Calculated properties

delta′-niobium nitride (P6$_3$/mmc), (10-10) surface, slab thickness = 10.3 Å / SevenNet-0 (machine-learned potential) / surface energy: 1.16 J/m²
Sc$_2$MgO$_4$ (Fd-3m) / DFT-PBEsol / lattice constant a: 8.730 Å